{"formula": "2H-SiC", "sg": "P63mc", "case": "(10-10) surface, 10.7 Å film, hydrogen-capped", "xc": "DFT (r2SCAN)", "surface energy relative to the bulk and H2 molecules [J/m²]": 0.013}
{"formula": "GeBi2Se2Te2", "sg": "R3m", "xc": "vdW-DF-C09", "calculated smallest direct gap [eV]": 0.538}
{"formula": "ScTaMnCo(1 1 0) slab", "sg": "P4mm", "case": "film 10.8 angstroms in thickness", "xc": "DFT-PBEsol", "remark": "doubtful", "mean distance to the nearest neighbour [Å]": 2.530, "distance between the film's outermost nuclei [Å]": 9.072, "shortest distance between two atoms [Å]": 2.444}
{"formula": "Zn5S3SeTe", "sg": "Imm2", "case": "(100) surface, 3.9 Å film", "xc": "DFT (LDA)", "calculated band gap [eV]": 1.79}
{"formula": "Si4Sn3Ge", "sg": "P-43m", "xc": "DFT-PBE", "Vickers hardness (empirical estimate) [GPa]": 6.019, "longitudinal speed of sound in a polycrystal [km/s]": 5.125, "transverse speed of sound in a polycrystal [km/s]": 3.061, "elastic Debye temperature [K]": 338.7}
{"formula": "β-HgS", "sg": "F-43m", "case": "neutral S interstitial, 32-atom cell, Hg-rich", "xc": "DFT-PBEsol", "remark": "doubtful", "formation energy [eV]": 1.60}
{"formula": "Cu3Se2", "sg": "Cmm2", "case": "Br substituting for Se (8-fold site), 1 in 12", "xc": "DFT-PBEsol", "density of states within about 0.4 eV of the Fermi level [states/eV per atom]": 0.439}
{"formula": "zinc-blende GaAs", "sg": "F-43m", "xc": "DFT-PBE", "bulk modulus [GPa]": 60, "lab value": "bulk modulus = 74.66 GPa (298 K, isothermal)"}
{"formula": "Hf2TiS3Se3", "sg": "Cm", "case": "two-dimensional (2D) nanosheet, thickness of 2 layers", "xc": "r²SCAN+D3(BJ)", "mean distance to the nearest neighbour [Å]": 2.524, "height between the outermost atoms [Å]": 9.111, "mean spacing of the layers [Å]": 6.026}
{"formula": "rock-salt InP", "sg": "Fm-3m", "case": "(110) surface, 3.9 Å film", "xc": "rev-vdW-DF2", "surface energy [J/m2]": 0.65, "lab value": "InP (F-43m): surface energy = 0.86 J/m² (single crystal, (110) face, indentation bend fracture)"}
{"formula": "TaWS3Se", "sg": "P3m1", "case": "P_Se center, 1 in every 4 substituted", "xc": "PBE+D3(BJ)", "remark": "doubtful", "density of states within about 0.4 eV of the Fermi level [states/eV per atom]": 0.472}
{"formula": "In4Sb3As", "sg": "P3m1", "case": "Sn substituting for In (site 4 of 4), 1 in 16", "xc": "PET-OMat-S (machine-learned potential)", "substitution energy [eV]": 0.32}